## SiOCH, modeled as methylated amorphous SiO2 with 2.8 Si-CH3 and 1.4 OH per nm², reaction O-H* + BCl3 → O-BCl2* + HCl, 1.45 nm² cell, gas at 10 Pa
transition-state theory on rev-vdW-DF2//r²SCAN+rVV10 results
remark: this method missed its lab check on sticking probabilities; one patch of a glass that a learned potential made; the slab may have a lower form
log10 of the net rate per site in s⁻¹, ignoring competing reactions (150 °C): -1.6
log10 of the net rate per site in s⁻¹, ignoring competing reactions (250 °C): -1.3
log10 of the net rate per site in s⁻¹, ignoring competing reactions (350 °C): -1.0
log10 of the net rate per site in s⁻¹, ignoring competing reactions (450 °C): -0.8